ZrPdAl2 in Cmcm, No. 63
functional: r2SCAN
density: 6.129 g/cm^3
average nearest-neighbor distance ⟨d_NN⟩: 2.577 Å
a-axis length: 4.228 Å
unit-cell parameter b: 9.906 Å
unit-cell parameter c: 6.511 Å
average Pd-site bond length (9 nearest neighbors): 2.696 Å

Ti2Ge in I4/mmm, No. 139
functional: vdW-DF2
mean atomic volume: 17.3 Å^3/atom